| Compound | Case | Theory | Remark | EB(N 1s) (adsorbate-free surface E_vac = 0, calibrated to one experimental line) [eV] | N 1s binding energy shift relative to the substrate peak [eV] |
|---|---|---|---|---|---|
| β-Si3N4(0001) with 6.0 NH2 and 6.0 NH per nm² | surface N atom (bonded to H and Si, and to Si of the adsorbate; donating an H bond to N; level with the adsorbate-free surface's top heavy atom) beside the adsorbed product of the step N-SiCl3* + H → N-SiCl2* + HCl (earlier: SiCl4 binds at N-H and loses Cl as HCl), coverage 0.67 per nm² | HSE06 ΔSCF on r²SCAN+rVV10 geometries | its lab check passed, but had no case like this; the product may have lower forms | 401.67 | 1.24 |